First-principles data

When a Fe atom occupying a Si lattice site in 4H-carborundum (space group P6₃mc) (4H polytype, charge +1, spin 3/2, on the hexagonal site of Si, about C3v symmetry, nucleus: C with 3 Si at 1.89 to 1.91 Å and 1 Fe at 1.95 Å, 1.95 Å from the atom with the most spin, mean of 3 alike) is calculated with PBEsol on HSE06 geometries (remark: the ground state is unsure; not a gapped ground state in this method), the A_iso(¹³C) is -4.81 MHz, the axial component b of the carbon-13 hyperfine tensor (A∥ = a + 2b) is -1.81 MHz and the net spin within the atom's Voronoi cell is 0.001 electrons. We ran r2SCAN on HSE06 geometries on a C self-interstitial in cubic diamond (carbon) (charge -1, spin 1/2, about C2v symmetry, nucleus: C with 4 C at 1.41 to 1.58 Å, 1.41 Å from the atom with the most spin, mean of 2 alike) (remark: in a test radical the isotropic part was over 25% off the all-electron value) and found that its A_iso(¹³C) is -26.1 MHz and its axial component b of the carbon-13 hyperfine tensor (A∥ = a + 2b) is -1.19 MHz. We ran PBEsol on HSE06 geometries on C on N's site in BN (space group F-43m) (charge 0, spin 1/2, about C3v symmetry, nucleus: C with 4 B at 1.56 to 1.74 Å, part of the defect and with the most spin) and found that its A_iso(¹³C) is 13.5 MHz, its axial component b of the carbon-13 hyperfine tensor (A∥ = a + 2b) is 31.8 MHz and its net spin within the atom's Voronoi cell is 0.278 electrons. When interstitial Cu complexed with a C atom occupying a Si lattice site in α-quartz silicon dioxide (space group P3₂21) (charge +2, spin 1/2, about C1 symmetry, nucleus: C with 3 O at 1.27 to 1.30 Å, part of the defect, 3.39 Å from the atom with the most spin) is calculated with DFT-HSE06, the A_iso(¹³C) is -0.04 MHz, the axial component b of the carbon-13 hyperfine tensor (A∥ = a + 2b) is 0.49 MHz and the net spin within the atom's Voronoi cell is 0.000 electrons. We ran r2SCAN on HSE06 geometries on a C atom occupying an O lattice site in zincite (zinc(II) oxide) (charge +1, spin 3/2, about C3v symmetry, nucleus: C with 4 Zn at 2.14 to 2.17 Å, part of the defect and with the most spin) (remark: this charge is never the stable one; in a test radical the isotropic part was over 25% off the all-electron value) and found that its A_iso(¹³C) is 79.1 MHz and its axial component b of the carbon-13 hyperfine tensor (A∥ = a + 2b) is 0.45 MHz. We ran DD-PBE0 on HSE06 geometries on C on O's site next to a vacancy of O in α-Al2O3 (space group R-3c) (charge -1, spin 1/2, about C1 symmetry, nucleus: C with 4 Al at 1.85 to 1.91 Å, part of the defect, 4.03 Å from the atom with the most spin) and found that its A_iso(¹³C) is 48.8 MHz, its axial component b of the carbon-13 hyperfine tensor (A∥ = a + 2b) is 18.9 MHz and its net spin within the atom's Voronoi cell is 0.194 electrons. When a C atom occupying a Si lattice site complexed with a B atom occupying a Si lattice site in beta-trisilicon tetranitride (space group P6₃/m) (charge +1, spin 1, about Cs symmetry, nucleus: C with 3 N at 1.37 to 1.39 Å, part of the defect, 2.85 Å from the atom with the most spin) is calculated with r2SCAN on HSE06 geometries (remark: in a test radical the isotropic part was over 25% off the all-electron value), the A_iso(¹³C) is 0.55 MHz and the axial component b of the carbon-13 hyperfine tensor (A∥ = a + 2b) is 0.61 MHz.